| Crystal | Space group | Method | Result |
|---|---|---|---|
| AlInSiS | Cc | r²SCAN | average nearest-neighbor distance around Al (CN = 4) 2.405 Å; average nearest-neighbor distance around In (CN = 4) 2.623 Å |
| AlTe | C2/m | r2SCAN+D3(BJ) | average nearest-neighbor distance around Al (CN = 4) 2.642 Å |
| Al4SiO8 | C2/m | r²SCAN | average nearest-neighbor distance around Al (CN = 4) 1.817 Å |
| Al2InGaPSb3 | Amm2 | r²SCAN | average nearest-neighbor distance around Al (CN = 4) 2.610 Å |